Simulation summary

DFT-r2SCAN gives tetragonal ScZrFeRh in P4mm an elastic constant C<sub>11</sub> of 257 GPa, an elastic constant C<sub>12</sub> of 82.7 GPa, an elastic constant C<sub>13</sub> of 82.4 GPa, an elastic constant C<sub>33</sub> of 229 GPa, an elastic constant C<sub>44</sub> of 53.8 GPa and an elastic constant C<sub>66</sub> of 56.8 GPa. DFT-r2SCAN predicts that orthorhombic Sr<sub>3</sub>Ga<sub>3</sub>Al<sub>8</sub> in Immm has an elastic constant C<sub>44</sub> of 34.1 GPa, an elastic constant C<sub>55</sub> of 36.2 GPa and an elastic constant C<sub>66</sub> of 38.8 GPa. DFT-r2SCAN gives tetragonal Rh<sub>6</sub>IrGa in P4/mmm an elastic constant C<sub>11</sub> of 421 GPa, an elastic constant C<sub>12</sub> of 199 GPa, an elastic constant C<sub>13</sub> of 197 GPa, an elastic constant C<sub>33</sub> of 398 GPa, an elastic constant C<sub>44</sub> of 156 GPa and an elastic constant C<sub>66</sub> of 166 GPa. DFT-r2SCAN gives triclinic Ga<sub>11</sub>O<sub>15</sub>N in P1 an elastic constant C<sub>44</sub> of 124 GPa, an elastic constant C<sub>55</sub> of 118 GPa, an elastic constant C<sub>66</sub> of 57.9 GPa, an elastic constant C<sub>14</sub> of 0.2 GPa, an elastic constant C<sub>15</sub> of 22.0 GPa and an elastic constant C<sub>16</sub> of -1.1 GPa. DFT-r2SCAN predicts that tetragonal YPdGa<sub>2</sub>Al<sub>4</sub> in P4/mmm has an elastic constant C<sub>11</sub> of 172 GPa, an elastic constant C<sub>12</sub> of 45.3 GPa, an elastic constant C<sub>13</sub> of 79.5 GPa, an elastic constant C<sub>33</sub> of 145 GPa, an elastic constant C<sub>44</sub> of 66.3 GPa and an elastic constant C<sub>66</sub> of 48.0 GPa. DFT-r2SCAN predicts that Mg2Co3Si in P63/mmc has an elastic constant C<sub>11</sub> of 259 GPa, an elastic constant C<sub>12</sub> of 83.5 GPa, an elastic constant C<sub>13</sub> of 60.3 GPa, an elastic constant C<sub>33</sub> of 229 GPa and an elastic constant C<sub>44</sub> of 69.6 GPa. DFT-r2SCAN predicts that orthorhombic Pt<sub>2</sub>Cu<sub>3</sub>Au<sub>3</sub> in Immm has an elastic constant C<sub>44</sub> of 39.2 GPa, an elastic constant C<sub>55</sub> of 66.9 GPa and an elastic constant C<sub>66</sub> of 65.8 GPa. DFT-r2SCAN predicts that tetragonal ordered NiGa<sub>0.25</sub>Al<sub>0.75</sub> in P4/mmm has an elastic constant C<sub>11</sub> of 223 GPa, an elastic constant C<sub>12</sub> of 156 GPa, an elastic constant C<sub>13</sub> of 154 GPa, an elastic constant C<sub>33</sub> of 226 GPa, an elastic constant C<sub>44</sub> of 125 GPa and an elastic constant C<sub>66</sub> of 127 GPa. r2SCAN+rVV10 predicts that monoclinic SnTaSe<sub>4</sub> in C2/m has an elastic constant C<sub>11</sub> of 40.2 GPa, an elastic constant C<sub>12</sub> of 20.6 GPa, an elastic constant C<sub>13</sub> of 26.6 GPa, an elastic constant C<sub>22</sub> of 96.9 GPa, an elastic constant C<sub>23</sub> of 19.4 GPa and an elastic constant C<sub>33</sub> of 90.0 GPa. DFT-r2SCAN predicts that PdAuSb2 in P-3m1 has an elastic constant C<sub>11</sub> of 129 GPa, an elastic constant C<sub>12</sub> of 95.0 GPa, an elastic constant C<sub>13</sub> of 68.3 GPa, an elastic constant C<sub>33</sub> of 173 GPa, an elastic constant C<sub>44</sub> of 14.0 GPa and an elastic constant C<sub>14</sub> of 0.7 GPa. r2SCAN+rVV10 gives orthorhombic Y<sub>5</sub>Ga<sub>2</sub>Bi<sub>2</sub> in Cmce an elastic constant C<sub>11</sub> of 126 GPa, an elastic constant C<sub>12</sub> of 36.2 GPa, an elastic constant C<sub>13</sub> of 34.5 GPa, an elastic constant C<sub>22</sub> of 128 GPa, an elastic constant C<sub>23</sub> of 31.7 GPa and an elastic constant C<sub>33</sub> of 125 GPa. r2SCAN+U+rVV10 predicts that WTeBr9 in P21/m has an elastic constant C<sub>46</sub> of 1.3 GPa. DFT-r2SCAN predicts that tetragonal Zn<sub>7</sub>Ga in I4/mmm (remark: elastically unstable) has an elastic constant C<sub>11</sub> of 143 GPa, an elastic constant C<sub>12</sub> of 55.0 GPa, an elastic constant C<sub>13</sub> of 55.9 GPa, an elastic constant C<sub>33</sub> of 143 GPa, an elastic constant C<sub>44</sub> of -10.2 GPa and an elastic constant C<sub>66</sub> of -5.8 GPa. r2SCAN+rVV10 predicts that Rb2NaAlCl6 in Fm-3m has an elastic constant C<sub>11</sub> of 56.3 GPa, an elastic constant C<sub>12</sub> of 14.7 GPa and an elastic constant C<sub>44</sub> of 14.8 GPa. DFT-r2SCAN predicts that BaNbO2(AsO4) in P21/c has an elastic constant C<sub>46</sub> of -8.4 GPa. DFT-r2SCAN gives Cs2PbO3 in Cmcm an elastic constant C<sub>11</sub> of 72.0 GPa, an elastic constant C<sub>12</sub> of 28.4 GPa, an elastic constant C<sub>13</sub> of 15.4 GPa, an elastic constant C<sub>22</sub> of 66.2 GPa, an elastic constant C<sub>23</sub> of 28.8 GPa and an elastic constant C<sub>33</sub> of 97.2 GPa.